{"formula": "O vacancy near an interface of the Hf0.5Zr0.5O2/SiO2/Si(001) stack", "case": "1.8 Å into the amorphous Hf0.5Zr0.5O2 from interface 3, the second interface of SiO2 with Hf0.5Zr0.5O2, at a site bonded to 1 Hf + 1 Si", "xc": "hybrid DFT (HSE06)", "remark": "one site in one model; this method missed its lab check", "177Hf isotropic hyperfine interaction at the main spin-bearing atom, charge state +1 [MHz]": 1103.5}
{"formula": "bare Cu(111)", "case": "reaction [C5H9O2]* + HfCl4 → Cl* + [C5H9O2]HfCl3* at a full inhibitor layer of pivalic acid (bound by tBuCOOH → C5H9O2* + ½ H2; 3.4 per nm²), 1.48 nm² cell, gas at 10 Pa", "xc": "transition-state theory on optB88-vdW//r2SCAN+rVV10", "remark": "not checked against measurements; a chelated product may be lower; a product has no bond to the surface, and might desorb; from a constrained structure, not a true saddle; the product can fall back, so it assumes a further step that takes 1 s; the top may be a constrained point on the way into the layer; with estimated vibrations", "log10 of net reaction events per site per second at 150 °C, disregarding competing reactions": -3.6, "log10 of net reaction events per site per second at 250 °C, disregarding competing reactions": -4.7, "log10 of net reaction events per site per second at 350 °C, disregarding competing reactions": -5.8}
{"formula": "ScAl3", "sg": "Pm-3m", "case": "F_i, minimum-energy position, for HF decomposing to dissolved F and free H2", "xc": "PBEsol on rescaled r2SCAN geometries", "remark": "not checked against measurements", "energy of solution ΔE_sol (ZPE not included) [eV]": 0.90, "energy of solution corrected for zero-point vibrations using r2SCAN frequencies [eV]": 0.84}
{"formula": "amorphous In-Ga-Zn-O (In:Ga:Zn = 3:1:1)", "case": "O atom (bonded to 3 In at 2.03 to 2.10 Å), quenched, defect-free, sample ID 2", "xc": "r2SCAN with semicore states", "remark": "such values missed their lab check; a learned potential made the glass", "nuclear quadrupole coupling constant C_Q of ¹⁷O [MHz]": 4.93}
{"formula": "otherwise H-saturated 4H-SiC(000-1)", "case": "reaction SiH2(g) + CH3* → CH2(SiH3)* (insertion in a surface bond) at a surface C atom, next to an H-covered C atom, in-plane cell area 0.98 nm²", "xc": "transition-state theory on r2SCAN+rVV10", "remark": "not checked against measurements", "log10 of the rate constant in s⁻¹ from the adsorbed state at 1100 °C": 10.0, "log10 of the rate constant in s⁻¹ from the adsorbed state at 1350 °C": 10.4}
{"formula": "aqueous half-reaction [Cu(HS)(H2O)4]⁺ + e⁻ ⇌ [Cu(HS)(H2O)] + 3 H2O", "case": "ligand, in any protonation state: sulfide", "xc": "PBE0-D3(BJ)/SMD//B3LYP-D4 with 12 explicit outer waters", "remark": "the method's mean absolute error on like measurements is 0.19 V", "standard redox potential (vs. SHE) [V]": 0.53}
{"formula": "wurtzite GaN", "sg": "P6_3mc", "case": "Os_Ga, M_tot = 0 μ_B at q = +1, M_tot = 1 μ_B at q = 0", "xc": "HISS", "remark": "such barriers missed their lab check, and real ones can be far lower", "Marcus barrier for conduction-band electron capture by the +1 charge state [eV]": 0.01, "classical activation energy for hole capture at charge 0, from the CC diagram [eV]": 2.34, "Marcus-theory energy barrier to hole capture, initial charge 0 [eV]": 2.12}
{"formula": "gas-phase negative ion formation via e⁻ + SiH2Br2 → SiHBr2 + H⁻", "xc": "r2SCAN-D4//ωB97X-D3(BJ)", "remark": "not checked against measurements", "thermochemical reaction threshold ΔE(0 K) [eV]": 2.90}
{"formula": "amorphous In-Zn oxide (In:Zn = 5:1)", "case": "Zn atom (bonded to 5 O; 3.80 Å from the defect) at an O vacancy (charge +2; the missing O was bonded to 4 In; nearest metals In at 2.1 Å, In at 2.2 Å, In at 2.4 Å, In at 2.8 Å and In at 3.6 Å)", "xc": "DFT (r2SCAN)", "remark": "not checked against measurements; a learned potential made the glass; without the cell's charged background, about 0.2 eV higher per unit of positive charge; with the core hole its sign may differ", "initial-state Zn 1s core-level binding energy shift relative to the Zn average in the defect-free film [eV]": 0.38, "initial-state zinc 1s core-electron binding energy minus that of the same atom without the defect [eV]": 0.23}
{"formula": "H2O adsorbed on the clean NiO(100) surface", "case": "0.73 intact molecules per nm²", "xc": "RPBE-D3//r2SCAN+rVV10", "remark": "not checked against measurements; no Hubbard U", "electronic adsorption energy ΔE_ads, exothermic negative [eV]": -0.54}
{"formula": "4-layer MoSe2 with AbA BcB AbA BcB stacking", "case": "stacking order: bottom → top, anions: uppercase", "xc": "r2SCAN+rVV10", "Δz between the facing atomic planes of layers 1 and 2 (bottom layer = 1) [Å]": 3.251, "Δz between the facing atomic planes of layers 2 and 3 (bottom layer = 1) [Å]": 3.245, "Δz between the facing atomic planes of layers 3 and 4 (bottom layer = 1) [Å]": 3.254}
{"formula": "gaseous La(guan)3", "case": "guan: N,N'-diisopropyl-2-dimethylamidoguanidinato", "xc": "PBE0-D3(BJ)", "dipole moment μ [D]": 0.00, "orbital energy of the HOMO [eV]": -5.56, "calculated ε_LUMO − ε_HOMO [eV]": 5.30, "zero-point vibrational energy [kJ mol⁻¹]": 2277.3, "standard molar entropy at 298 K [J/(mol K)]": 1110, "wavenumber of the strongest IR-active mode in the harmonic approximation [1/cm]": 1553}
{"formula": "amorphous Si3N4 surface with 4.3 NH2 nm⁻² and 4.3 NH nm⁻²", "case": "reaction N-H* + Ru(EtCp)(dmpd) → N-Ru(dmpd)* + EtCpH (Ru(EtCp)(dmpd) = (2,4-dimethylpentadienyl)(ethylcyclopentadienyl)ruthenium) at a full inhibitor layer of butanal (bound by butanal → C4H8O*; 0.9 per nm²), 1.16 nm² surface unit cell", "xc": "HSE06-D3(BJ)//r2SCAN+rVV10", "remark": "not checked against measurements; crowded by its periodic images; its edge-sharing tetrahedra may be unusually reactive; one patch of a glass that a learned potential made; the slab has a lower form", "Ea from the adsorbed state [eV]": 2.33}
{"formula": "Si dangling-bond trap with three C back-bonds near the nitridated SiO2/4H-SiC interface on the polar faces", "case": "0.7 Å into the 4H-SiC from interface 1, the Si face, (0001), of 4H-SiC against nitrided SiO2, total charge 0, reaction: Si• + H2O → Si-OH + H", "xc": "r2SCAN + harmonic transition-state theory", "remark": "one path at one site in one model; the bonds that change differ from those named; only H's modes are counted; no tunnelling; not checked against measurements", "forward kinetic isotope effect, kH/kD, at 125 °C": 6.4, "forward kinetic isotope effect, kH/kD, at 400 °C": 2.9, "KIE (kH/kD) of the reverse reaction at 125 °C": 1.2, "KIE (kH/kD) of the reverse reaction at 400 °C": 1.3}
{"formula": "otherwise H-covered Si(001)-2×1", "case": "band of the rock of BH2 bonded to two Si (mixed with the twist of BH2 bonded to two Si; one mode per cell) at the reacting site after the step B2H6(g) → BH3* + BH3(g) (at the two atoms of one dimer (bare Si and bare Si)), 2.4 nm² cell", "xc": "rev-vdW-DF2", "remark": "not checked against measurements; the product may have lower forms", "absolute IR intensity A per cell (E-field perpendicular to the surface) [km/mol]": 0.0}
{"formula": "gas-phase reaction Sr(dmp)2 → Sr(dmp) + dmp", "case": "dmp: 3-dimethylaminopropyl", "xc": "a collision-limit estimate on r2SCAN-D4//PBE0-D3(BJ)", "remark": "not checked against measurements", "upper bound on log10(k∞/s⁻¹) at 200 °C": -3.8, "upper bound on log10(k∞/s⁻¹) at 300 °C": 0.5, "upper bound on log10(k∞/s⁻¹) at 400 °C": 3.5}
{"formula": "alpha-quartz SiO2", "sg": "P3221", "case": "interstitial H next to interstitial O, net spin 1 μB at charge 0 and 0 μB at charge -1, in a metastable form at charge -1", "xc": "HISS", "ΔQ (0/-1) [amu^½ Å]": 4.38, "max. atomic displacement, 0/-1 [Å]": 0.50}
{"formula": "substitutional N_O defect at the (100) 180° domain wall of Pca2_1 Hf0.5Zr0.5O2", "case": "with the tetragonal pattern reversed and the polar layers in register, cations ordered in planes that alternate along c, charge -1, defect at (0.25, 0.25, 0.25) of the non-polar parent's cell, 4-fold O site, one defect per 51 Å² of wall, wall moving with oxygen crossing the cation plane", "xc": "r2SCAN+rVV10", "remark": "not checked against measurements; a lower state, in which the wall leaves or distant rows reverse, isn't counted; uncorrected for its images' field, which can attract the wall", "barrier to the wall stepping through the defect in the more favourable direction [eV]": 0.031, "energy barrier for the domain wall to step through the defect in the harder direction [eV]": 0.168}
{"formula": "amorphous In-Ga-Zn-O (In:Ga:Zn = 2:3:1)", "case": "O atom (bonded to 1 In, 1 Ga and 1 Zn; to 1 In and 2 Ga without the defect; 2.58 Å from the defect) at interstitial H (charge -1; as H on metal; nearest metals Ga at 1.6 Å, Zn at 1.7 Å, Ga at 2.5 Å, Ga at 3.0 Å and In at 3.0 Å)", "xc": "DFT (r2SCAN)", "remark": "not checked against measurements; a learned potential made the glass; usually not the lowest form at this charge; includes a lasting rearrangement of the glass; without the cell's charged background, about 0.2 eV higher per unit of positive charge; with the core hole its sign may differ", "initial-state O 1s core-level binding energy shift relative to the O average in the defect-free film [eV]": -0.13, "initial-state oxygen 1s core-electron binding energy minus that of the same atom without the defect [eV]": 0.04}
{"formula": "β-Ga2O3 (C2/m) with In on 8.33% of the Ga sites (3.2×10²¹ cm⁻³)", "case": "periodic array of neutral dopants, site beside 6 O, at the undoped r2SCAN lattice, no spin-orbit coupling", "xc": "LAK on r2SCAN geometries", "remark": "not checked against measurements", "rms electron–defect scattering matrix element of the dopant multiplied by supercell volume Ω, for q = 0.87 Å⁻¹ at 1.74 eV from the conduction band edge [eV Å³]": 17}
{"formula": "non-crystalline Ga-Zn oxide of metal composition Ga:Zn = 1:5", "case": "Zn atom (bonded to 4 O at 1.93 to 2.04 Å) (the higher in coupling of 2 such), quenched, defect-free, sample ID 2", "xc": "r2SCAN with semicore states", "remark": "such values missed their lab check; a learned potential made the glass", "⁶⁷Zn NQCC (C_Q) [MHz]": 23.8}
{"formula": "TiAl3", "sg": "I4/mmm", "case": "free-standing [110] nanowire (d = 0.61 nm), D022 structure, 10 atoms per repeat, as Al7Ti3", "xc": "DFT (r2SCAN)", "remark": "this method missed its lab check on elements' work functions; magnetic here, unlike the bulk, perhaps spuriously", "WF [eV]": 4.01}
{"formula": "MoSi2", "sg": "I4/mmm", "case": "free-standing (001) slab, 1.17 nm thick,, 9 atomic planes, both surfaces ending in Si 1.29 Å above the adjacent Mo plane as cut, ordered O overlayer adsorbed on the upper surface at a coverage of 9.7 atoms nm⁻²", "xc": "RPBE on rescaled r2SCAN geometries", "remark": "not checked against measurements; partly reconstructed from the ideal cut", "E_ads per O atom (vs. ½ O2, negative = exothermic, ZPE excluded) [eV]": -2.68}
{"formula": "Co2B", "sg": "I4/mcm", "xc": "optB88-vdW//rev-vdW-DF2", "remark": "not checked against measurements", "ΔfH at T = 298 K within the harmonic approximation [eV atom⁻¹]": -0.208}
{"formula": "P42/nmc-phase Hf0.5Zr0.5O2 with 6.25% Al and 6.25% Sc cation substitution, compensated by vacancies on 3.12% of the O sites", "case": "no applied stress, one SQS realization with cell contents Hf14Zr14Al2Sc2O62", "xc": "DFT-LDA", "remark": "not checked against measurements; the tetragonal cell is distorted, and is tetragonal only on average", "calculated energy gap (counting any defect levels) [eV]": 3.99}
{"formula": "Ru", "sg": "P6_3/mmc", "case": "loosely packed step along the [1-100] direction on the (0001) facet, unreconstructed monatomic steps, vicinal (1 1 -2 14) surface, terrace width 9.4 Å, averaged over the two alternating steps", "xc": "RPBE on rescaled PBEsol geometries", "remark": "such dipoles came out smaller than the few measured ones", "dipole moment per step-edge period μ_step (positive for a work function decrease) [D]": 0.368}
{"formula": "beta-Ga2O3", "sg": "C2/m", "case": "Ni_Ga, charge -1, spin 1, on the Ga site with 6 O at a mean 2.00 Å, about Cs symmetry, nucleus: O with 3 Ga at 1.84 to 2.03 Å and 1 Ni at 2.06 Å, 2.06 Å from the atom with the most spin", "xc": "hybrid DFT (HSE06)", "¹⁷O principal hyperfine coupling constant (smallest in magnitude) [MHz]": -15.1, "¹⁷O HFC principal value Aii (second largest in magnitude) [MHz]": -15.1, "oxygen-17 hyperfine interaction tensor eigenvalue farthest from zero [MHz]": -28.5, "core-polarisation term of the isotropic ¹⁷O HFCC [MHz]": 2.76}
{"formula": "gas-phase electron-impact dissociative ionization MoHCl2 + e⁻ → H⁺ + MoCl2 + 2e⁻", "xc": "r2SCAN-D4//ωB97X-D3(BJ)", "remark": "not checked against measurements", "thermochemical reaction threshold ΔE(0 K) [eV]": 16.10}
{"formula": "bare W(100)", "case": "one impact of a neutral 8 eV He atom, incident along the normal, on a line that passes 1.63 Å from W at the top and 1.06 Å from W 1.5 Å below the top, slab at 0 K, depths below the host's highest atom, negative above it", "xc": "r2SCAN molecular dynamics", "remark": "one trajectory, not a mean", "distance between the projectile and the closest atom at time 0.7 fs [Å]": 3.52, "distance between the projectile and the closest atom at time 4 fs [Å]": 2.96, "distance between the projectile and the closest atom at time 7.4 fs [Å]": 2.45, "distance between the projectile and the closest atom at time 10.8 fs [Å]": 2.01, "distance between the projectile and the closest atom at time 14.6 fs [Å]": 1.72, "distance between the projectile and the closest atom at time 19 fs [Å]": 1.72}
{"formula": "AlN(10-10) with one NH2 on each surface Al atom and one H on each surface N atom", "case": "surface N atom (bonded to 2 H and Al, and to Al of the adsorbate; donating 2 H bonds to N; level with the adsorbate-free surface's top heavy atom) beside the adsorbed product of the step N-H* + AlCl3 → N-AlCl2* + HCl, areal coverage of 1.08 per square nanometer", "xc": "r2SCAN ΔSCF on r2SCAN+rVV10 geometries", "remark": "its lab check passed, but had no case like this; the product may have lower forms", "BE(N 1s) relative to E_vac of the surface prior to adsorption (single-line experimental calibration) [eV]": 402.87, "nitrogen 1s core-electron binding energy shift (ΔCEBE) from the same level in the substrate [eV]": 2.00, "N 1s CLS in the initial-state approximation, relative to the substrate peak [eV]": 0.99, "final-state term of ΔEB(N 1s) relative to the substrate peak [eV]": 1.01}
{"formula": "amorphous In-Ga-Zn-O (In:Ga:Zn = 10:1:1)", "case": "O atom (bonded to 3 In and 1 Zn; 3.09 Å from the defect) at interstitial H (charge -1; as a hydroxyl; nearest metals Zn at 2.5 Å, In at 2.6 Å, In at 2.7 Å, In at 3.4 Å and In at 3.6 Å)", "xc": "HSE06 on r2SCAN geometries", "remark": "such values missed their lab check; a learned potential made the glass; it may ionize in a larger cell; metals trap two of the electrons, and in HSE06 such forms are almost never as stable as charge +1; includes a lasting rearrangement of the glass", "nuclear quadrupole coupling constant C_Q of ¹⁷O [MHz]": -2.99}
{"formula": "gas-phase abstraction MoH2Cp2 + NH2 → MoHCp2 + NH3", "xc": "PBE0-D3(BJ)//ωB97X-D3(BJ)", "remark": "the same calculation in ωB97M-V missed its lab check on activation energies", "ΔH‡(298 K) relative to separated reactants on the doublet surface [kJ mol⁻¹]": -13.5}